{"formula": "Sn₃Ge₃S₂Se₂Te₂", "sg": "Pmn2₁", "case": "superlattice with 2/2 periodicity", "xc": "DFT-r2SCAN", "mean distance from Sn to its 6 nearest neighbours [Å]": 3.048}
{"formula": "ThSnS₃", "sg": "P2₁/m", "xc": "DFT-HSE06", "mean distance from Sn to its 6 nearest neighbours [Å]": 2.923}
{"formula": "Pd₂AlSn", "sg": "P2₁/c", "case": "superlattice with 2/2 periodicity", "xc": "DFT-r2SCAN", "mean distance from Sn to its 6 nearest neighbours [Å]": 2.745, "mean distance from Al to its 6 nearest neighbours [Å]": 2.553}
{"formula": "TiSnO₄", "sg": "Pca2₁", "case": "superlattice with 2/2 periodicity", "xc": "DFT-r2SCAN", "mean distance from Sn to its 6 nearest neighbours [Å]": 2.069}